DFT results

Q: What does r2SCAN+rVV10 give for Ti(NMe2)4 adsorbed on a free sheet of graphene (molecular adsorption, coverage 0.77 nm⁻²)?
A: The minimum nonbonded H(ads)···C(surf) distance is 2.77 Å and the largest adsorption-induced change in Ti-N bond length is 0.018 Å.